Simulation summary

Within r2SCAN meta-GGA, NiAs2 on 4H-SiC(0001) is found to have a γ_int of 1.67 J m-2. Within r2SCAN meta-GGA, VCoSi in contact with GaN(0001̄) is found to have a γ_int of 2.48 J m-2.